At the PET-OMat-S+D3(BJ) (machine-learned potential) level, monoclinic Bi2 In1 Sb1 Te6 (space group Cm, no. 8) shows a Voigt–Reuss–Hill shear modulus of 15.73 GPa, an aggregate Young's modulus Y (VRH) of 41.14 GPa and a Poisson's ratio ν$_H$ in the Hill approximation of 0.308.